Calculated properties

chalcopyrite AlAgS2
functional: DFT-PBE
low-frequency dielectric constant: 8.4

rock-salt SrO [Fm-3m], -1% uniaxial strain along [001]
functional: DFT-PBEsol
low-frequency dielectric constant: 19.1
observed: unstrained SrO (cubic, Fm-3m): static permittivity 13.3